HSE06 predicts that Na4Sn5O12 [P-1] has a net magnetization of 0.00 μB/atom.